Crystal	Symmetry	Functional	Mixing enthalpy (reference states: Si and C, both in space group C2/m) [meV/atom]
SiC	No. 8	DFT-PBEsol	-121.2